- silica(1 0 0) slab (space group P2_1, #4), 13.0 Å thick: DFT-r2SCAN specific surface energy 1.91 J/m2 [measured: SiO2 (amorphous): mean surface energy 0.259 J/m² (296 K, heat of solution)]